Simulation summary

(0001)-oriented α-Al2O3 with its surface hydroxylated to 15.3 bridging OH per nm², Ga atom (in C4H10Ga; bonded to 2 C, and to 2 O of the surface) of the adsorbed product of the step O-H* + GaEt3 → O-GaEt2* + C2H6, at a coverage of 0.73/nm² / r²SCAN+rVV10 (remark: the product may have lower forms) / bond length Ga-C 1.99 Å / shortest bond length Ga-O (to the surface) 1.85 Å / longest bond length Ga-O (to the surface) 2.11 Å / height above the adsorbate-free surface's top heavy atom 1.6 Å
Hf(CH3NCH2)(a) → Hf(a) + CH3NCH2(a) on the (100) face of HfN exposing both Hf and N / harmonic transition-state theory on r²SCAN+rVV10//rev-vdW-DF2 (remark: the same calculation in rev-vdW-DF2 missed its lab check on barriers; the program warned about an electronic state) / log10 of the forward rate constant in s⁻¹ (200 °C) -3.1 / log10 of the forward rate constant in s⁻¹ (300 °C) -0.3 / log10 of the forward rate constant in s⁻¹ (400 °C) 1.7 / log10 of the backward rate constant in s⁻¹ (300 °C, per site at unit coverages) 8.1
Si3N4 (amorphous, surface F: 4.3 nm⁻², surface NH: 4.3 nm⁻²), etch step (*N)3SiF + COF2(g) → (*N)2SiF2 + *N(COF) (COF2 breaking the Si-N back bond), central Si with r(Si–F) = 1.58 Å and r(Si–N) = 1.73, 1.77, 1.80 Å before reaction, scissile bond 1.77 Å, A_cell = 1.16 nm² / r²SCAN+rVV10 (remark: one patch of a glass that a learned potential made; one site of one small amorphous model; the surface is metastable, as it has a lower form) / Si-F distance at the transition state (a bond that the reaction forms) 2.02 Å / N-C distance at the transition state (a bond that the reaction forms) 1.42 Å / F-C distance at the transition state (a bond that the reaction breaks) 1.66 Å / Si-N distance at the transition state (a bond that the reaction breaks) 1.95 Å / lower bound on the transition state's imaginary frequency 305 cm-1
amorphous indium gallium zinc oxide with an atomic ratio of In:Ga:Zn = 3:1:2, O atom (bonded to 1 In, 1 Ga and 2 Zn; 2.79 Å from the defect) at an O vacancy holding two H (charge +2; as one H on metal and a hydroxyl; the missing O was bonded to 1 In, 1 Ga and 2 Zn; nearest metals Zn at 1.7 Å, Ga at 2.0 Å, Zn at 2.1 Å, In at 3.0 Å and Ga at 3.4 Å) / HSE06 on r²SCAN geometries (remark: such values missed their lab check; a learned potential made the glass; includes a lasting rearrangement of the glass) / quadrupole coupling C_Q of ¹⁷O -2.74 MHz
amorphous indium gallium zinc oxide with an atomic ratio of In:Ga:Zn = 1:2:1, 11 non-hydroxyl O atoms (those within 4 Å of the defect) at interstitial H (charge -1; as a hydroxyl; nearest metals Ga at 2.4 Å, Zn at 2.5 Å, Zn at 2.5 Å, In at 2.6 Å and Ga at 2.8 Å) / r2SCAN (remark: not checked against measurements; a learned potential made the glass; metals trap two of the electrons, and in HSE06 such forms are almost never as stable as charge +1; without the cell's charged background, about 0.2 eV higher per unit of positive charge) / mean initial-state O 1s binding-energy shift (relative to the same atoms without the defect) 0.00 eV
gaseous Si(CH3)3(OSiH2OSiH2OSiH2OCH3) / ωB97X-D3(BJ) / dipole moment 0.90 D
W(110) with a (2×1) overlayer of 0.5 ML O in threefold hollow sites, reaction H2 → H* + H* (with one H going to the surface's O), 1.13 nm² supercell / RPBE//r²SCAN+rVV10 (remark: not checked against measurements) / reaction energy (from the separated reactants to the adsorbed products) 0.21 eV
molybdenum in Im-3m, freestanding NW (wire axis ∥ [111], D = 2.11 nm), 61 atoms in one repeat length / RPBE on rescaled r²SCAN geometries / density of states at the Fermi level 0.779 states/(eV atom)
gallium arsenide in F-43m, substitutional As on the Ga site at the Ga-core 30° Shockley partial, Burgers vector 1/6⟨112⟩, line along ⟨110⟩, glide plane (111), core structure: glide set, with its core atoms paired along the line, one defect per 16.0 Å of line / r2SCAN / distance from As to its nearest atom (in the bulk, charge +1) 2.55 Å / Löwdin charge of As (in the bulk, charge +1) 0.22 e / Hirshfeld moment of As (in the bulk, charge +1) 0.07 μB
gaseous MoO2Cl⁻, triplet, anion of: chlorodioxomolybdenum / ωB97M-V//ωB97X-D3(BJ) (remark: the singlet is spin-contaminated, so the true gap may differ much; a ground state's spin is unsure) / electronic energy of the singlet relative to the triplet 0.05 eV
atomic H adsorbate on a free-standing single layer of WSe2, surface coverage 0.66 /nm² / HSE06-D3//r²SCAN+rVV10 (remark: not checked against measurements) / adsorption energy (negative if bound) -0.92 eV / adsorption energy (against half a free H2 molecule) 1.34 eV
Ru(0001) (bare) versus SiOCH, represented by methylated amorphous SiO2 with 2.8 Si–CH3 and 1.4 OH per nm², initial uptake of tricarbonyl(trimethylenemethane)ruthenium after the inhibitor butylamine (100 Pa; a layer with a one-molecule gap in each cell wherever it stays), precursor pressure of 10 Pa / transition-state theory on rev-vdW-DF2//r²SCAN+rVV10 (no better than guessing on published processes) (remark: this method missed its lab check on sticking probabilities; first steps on ideal surfaces, not a film's selectivity; one patch of a glass that a learned potential made; the slab may have a lower form; this approach missed its lab check on selectivity; uptake on Ru(0001) may be too high; uptake on SiOCH may be too low) / log10 of the uptake rate on Ru(0001) over that on SiOCH (150 °C) 11.3
CO* → C* + O* on Al/Ni-terminated NiAl(110) / r²SCAN+rVV10//rev-vdW-DF2 (remark: not checked against measurements) / reaction energy (each species adsorbed separately) -0.36 eV
Ge dangling-bond defect of the Ge_2O≡Ge type near the interface of GeO2 on Ge(001), 0.9 Å into the Ge from interface 1, total charge +1, reaction: Ge-H → bare Ge + H in a nearby bond / r²SCAN + harmonic transition-state theory (remark: one path at one site in one model; more than one step, with one saddle converged; a carrier stays in the bands, so the reacting atoms have another charge; only H's modes are counted; no tunnelling; not checked against measurements) / kinetic isotope effect on the forward rate, hydrogen over deuterium (at 125 °C) 2.0 / kinetic isotope effect on the forward rate, hydrogen over deuterium (at 400 °C) 1.7 / kinetic isotope effect on the reverse rate, hydrogen over deuterium (at 125 °C) 1.5 / kinetic isotope effect on the reverse rate, hydrogen over deuterium (at 400 °C) 1.5
Al(CH3)BrCl adsorbed on Al-terminated Al3Ti(110) / detailed balance with unit sticking on r²SCAN+rVV10//rev-vdW-DF2 (remark: the same calculation in rev-vdW-DF2 missed its lab check on binding energies) / log10 of the desorption rate constant in s⁻¹ (200 °C) -2.4 / log10 of the desorption rate constant in s⁻¹ (300 °C) 1.0 / log10 of the desorption rate constant in s⁻¹ (400 °C) 3.3
gas-phase reaction SiMe3(OPh) → SiMe3 + OPh / ωB97M-V//PBE0-D3(BJ) (remark: not checked against measurements) / bond dissociation enthalpy at 298 K 430.3 kJ/mol / Gibbs energy of reaction at 298 K and 1 bar 376 kJ/mol / Gibbs energy of reaction at 500 K and 1 bar 336 kJ/mol / Gibbs energy of reaction at 700 K and 1 bar 297 kJ/mol
the gas-phase ligand exchange Ti(N(CH3)2)4 + AlH3 → TiH(N(CH3)2)3 + AlH2(N(CH3)2) / collision-limit rate theory on PW6B95-D3(BJ)//ωB97X-D3(BJ) (remark: not checked against measurements; no saddle was found, and the real rate may be far lower; the pair may be trapped as a complex) / log10 of an upper bound on the rate constant in cm³ molecule⁻¹ s⁻¹ (100 °C, high-pressure limit) -9.4 / log10 of an upper bound on the rate constant in cm³ molecule⁻¹ s⁻¹ (200 °C, high-pressure limit) -9.3 / log10 of an upper bound on the rate constant in cm³ molecule⁻¹ s⁻¹ (300 °C, high-pressure limit) -9.3 / log10 of an upper bound on the rate constant in cm³ molecule⁻¹ s⁻¹ (400 °C, high-pressure limit) -9.3
InGaZnO4 quenched into the amorphous state at 3 K ps⁻¹, In atom (with a share of the trapped electrons; neighbours O at 2.21, 2.25, 2.28, 2.28 and 2.35 Å; nearest metal Ga at 2.81 Å; 1.78 Å from the defect) at an O vacancy (charge 0; the missing O was bonded to 2 In and 1 Ga; nearest metals Ga at 1.6 Å, In at 1.8 Å, In at 2.4 Å, Ga at 3.3 Å and Zn at 3.4 Å) / LAK on r²SCAN geometries (remark: such values missed their lab check, which had only other elements; a learned potential made the glass; the sign means little, as η is near 1) / quadrupole coupling C_Q of ¹¹⁵In -152 MHz / field-gradient asymmetry η 0.95
amorphous indium gallium zinc oxide with an atomic ratio of In:Ga:Zn = 3:1:1, Ga atom (bonded to 4 O at 1.81 to 1.95 Å), sample 4, generated by quenching, no defect introduced / HSE06 on r²SCAN geometries (remark: such values missed their lab check; a learned potential made the glass) / quadrupole coupling C_Q of ⁷¹Ga 34.1 MHz
van der Waals stack of 3 H-phase MoTe2 sheets in the order AbA, CaC, AbA, stacking written from the bottom layer up, anion sites capitalized, field-effect doping with two symmetric gates, 300 K electronic temperature, no relaxation upon doping, top vacuum referenced to bottom vacuum, both extrapolated to the midpoint between the two surface atomic planes / LDA (remark: the same calculation in r2SCAN+rVV10 missed its lab check) / electrostatic potential step with 3×10¹³ electrons per cm² 0.0 mV
isolated neutral Rb–Au atom pair, interaction energy as a fraction of the bare internuclear repulsion, lowest state identified / scalar-relativistic r²SCAN (remark: not checked against measurements) / screening function (0.8 Å apart) 0.0123 / screening function (0.9 Å apart) 0.00847 / screening function (1 Å apart) 0.00584 / screening function (1.1 Å apart) 0.00406 / screening function (1.2 Å apart) 0.00284 / screening function (1.3 Å apart) 0.00199
gas-phase ion-pair formation e⁻ + PdCp(allyl) → PdCp⁺ + allyl⁻ + e⁻ / B2GP-PLYP-D3(BJ)//ωB97X-D3(BJ) (remark: not checked against measurements) / thermochemical threshold energy at 0 K 9.64 eV
Mo2N in I41/amd, Ti migration by the interstitial mechanism / PBEsol on r²SCAN geometries (remark: not checked against measurements; the host's order may not be its lowest; the perfect host can distort, which makes this less sure; a lower, rearranged form of the interstitial may be missing; a lower path may be missing) / migration barrier (along [100]) 0.35 eV / migration barrier (in all three dimensions) 0.53 eV / solution energy at the highest saddle (against bulk Ti) 4.96 eV
Se-site vacancy in a freestanding monolayer of the 1T polytype of SnSe2 / HSE06 / highest stable charge 2 e / lowest stable charge 0.00 e
isolated neutral Cu–La atom pair, lowest state identified, atoms colliding head-on, vs. initial relative kinetic energy / scalar-relativistic LDA (remark: not checked against measurements) / distance of closest approach (at 1000 eV) 0.640 Å / distance of closest approach (at 3000 eV) 0.4585 Å
an isolated pair of neutral Hf and Os atoms, lowest electronic state found, classical scattering by the repulsive part of the potential, by centre-of-mass energy / scalar-relativistic r²SCAN (remark: not checked against measurements) / momentum-transfer cross section (at 100 eV) 4.93 Å² / momentum-transfer cross section (at 300 eV) 3.43 Å² / momentum-transfer cross section (at 1000 eV) 2.11 Å² / momentum-transfer cross section (at 3000 eV) 1.26 Å²
lithium- and niobium-codoped wurtzite GaN, with 12.5% and 12.5% of cation sites occupied, respectively, no applied stress, one quasirandom Ga36Li6Nb6N48 supercell, single-domain homogeneous reversal by way of the h-BN-type structure / PBEsol (remark: not checked against measurements) / switching barrier 194.5 meV per formula unit / energy of the reversed state relative to the start, with the dopants left in place -10.6 meV per formula unit / spontaneous polarization (half the charge switched along c) 116.0 μC/cm²
adsorbed BH2N(C(CH3)(NCH3))(CH3) on the (10-15) surface of ruthenium / RPBE//rev-vdW-DF2 (remark: the same calculation in rev-vdW-DF2 missed its lab check on binding energies) / harmonic free energy of adsorption at 10 Pa (200 °C) -0.03 eV / harmonic free energy of adsorption at 10 Pa (300 °C) 0.30 eV / harmonic free energy of adsorption at 10 Pa (400 °C) 0.62 eV
amorphous HfO2 with 6.7 OH/nm², reaction O-H* + HfCp2Me2 → O-Hf(C5H5)Me2* + CpH (HfCp2Me2 = bis(cyclopentadienyl)dimethylhafnium), 1.19 nm² supercell / optB88-vdW//r²SCAN+rVV10 (remark: r2SCAN+rVV10 missed its lab check on barriers; one patch of a glass that a learned potential made) / activation barrier (from the adsorbed state) 1.24 eV / transition-state energy (relative to the separated reactants) -0.09 eV
SiGe (space group F-43m) doped with 7.3×10²⁰ cm⁻³ Ga occupying 3.12% of the Si sublattice, neutral dopants arranged periodically in an ordered alloy, fixed undoped r2SCAN cell, without spin-orbit interaction / TASK on r²SCAN geometries (remark: not checked against measurements) / band velocity relative to the undoped band's (corrected for the array's band folding, at the Fermi surface) 1 / spectral weight kept by the unfolded band (at the Fermi surface) 93 % / share of the band on Ga (at the Fermi surface) 4.1 % / share of the band on the replaced atom before doping (at the Fermi surface) 1.2 %
the gas-phase reaction Ru(chd)(CO)2 + Si(OH)(CH3)(OSiH3)2 → RuH(OSi(CH3)(OSiH3)2)(chd)(CO)2, second reactant: a molecular model of a silanol beside a methyl; surface modeled: a low-k organosilicate; chd: 1,3-cyclohexadiene / transition-state theory with Eckart tunneling on ωB97M-V//ωB97X-D3(BJ) (remark: not checked against measurements; part of the path wasn't followed, so the barrier may be higher) / log10 of the rate constant in cm³ molecule⁻¹ s⁻¹ (100 °C, high-pressure limit) -25.6 / log10 of the rate constant in cm³ molecule⁻¹ s⁻¹ (200 °C, high-pressure limit) -23.9 / log10 of the rate constant in cm³ molecule⁻¹ s⁻¹ (300 °C, high-pressure limit) -22.8 / log10 of the rate constant in cm³ molecule⁻¹ s⁻¹ (400 °C, high-pressure limit) -22.0
S on the Al site at the (112)[1-10] symmetric tilt grain boundary in θ-CuAl2, areal solute density 1/0.83 nm⁻² / PBEsol (remark: not checked against measurements; the fracture surfaces are metastable) / Rice-Wang change in the work of separation per solute atom (negative if embrittling) (solute left where the cleavage finds it) -1.31 eV